Sc$_{2}$ZrAl (I$\bar{4}$m2) / r2SCAN / resistivity times mean free path along worst axis: 31.9 ×10⁻¹⁶ Ω m²
Ti$_{2}$AgGa (P4/mmm) / r2SCAN / resistivity times mean free path along worst axis: 20.5 ×10⁻¹⁶ Ω m²
LaY2Ag6 (P6/mmm) / r2SCAN / resistivity times mean free path along worst axis: 16.7 ×10⁻¹⁶ Ω m²
CoPdAl$_{2}$ (P4/mmm) / r2SCAN / resistivity times mean free path along worst axis: 14.6 ×10⁻¹⁶ Ω m² / spin polarisation of current: 43 %
CrNi$_{12}$Si$_{3}$ (P4/mmm) / r2SCAN / resistivity times mean free path along worst axis: 38.4 ×10⁻¹⁶ Ω m² / spin polarisation of current: 18 %
η-Mn3N2 (I4/mmm) / r2SCAN / resistivity times mean free path along worst axis: 52.6 ×10⁻¹⁶ Ω m²
Hf$_{3}$Ir$_{3}$GaGe$_{2}$ (P$\bar{6}$2m) / r2SCAN / resistivity times mean free path along worst axis: 50.9 ×10⁻¹⁶ Ω m²
La$_{2}$AuZn$_{3}$ (Pmm2) / r2SCAN / resistivity times mean free path along worst axis: 16.5 ×10⁻¹⁶ Ω m²
ZrBe (Cmcm) / r2SCAN / resistivity times mean free path along worst axis: 21.1 ×10⁻¹⁶ Ω m²
Ti$_{4}$AgGaC$_{2}$ (P6$_{3}$/mmc) / r2SCAN / resistivity times mean free path along worst axis: 58.3 ×10⁻¹⁶ Ω m² / spin polarisation of current: 5 %
CaPd$_{2}$In$_{2}$ (P4/nmm) / r2SCAN / resistivity times mean free path along worst axis: 23.8 ×10⁻¹⁶ Ω m²
Ta$_{2}$MoCr (P4/mmm) / r2SCAN / resistivity times mean free path along worst axis: 14.0 ×10⁻¹⁶ Ω m²
Zr$_{2}$Ni (C2/m) / r2SCAN / resistivity times mean free path along worst axis: 20.2 ×10⁻¹⁶ Ω m²
SrMg2SnGe (I4mm) / r2SCAN / resistivity times mean free path along worst axis: 38.9 ×10⁻¹⁶ Ω m²
ScZr (Cmcm) / r2SCAN / resistivity times mean free path along worst axis: 18.3 ×10⁻¹⁶ Ω m²
Y2ScTe3 (Immm) / r²SCAN+rVV10 / resistivity times mean free path along worst axis: 19.3 ×10⁻¹⁶ Ω m²